clean (110) facet of Mo, (tert-butylimido)tris(dimethylamido)tantalum adsorbed on a full inhibitor layer of (dimethylamino)trimethylsilane (bound by SiMe3(NMe2) → SiC5H14N* + ½ H2; 2.0 per nm²), less one molecule per cell,, supercell area of 1.54 nm² / r2SCAN+rVV10 / shortest distance from the molecule's N to the surface's Mo 2.28 Å / shortest distance from the molecule's Ta to the surface's Mo 2.95 Å / height of the precursor's Ta above the undisturbed layer's top heavy atom -2.1 Å / net Bader charge of the adsorbed molecule -0.52 e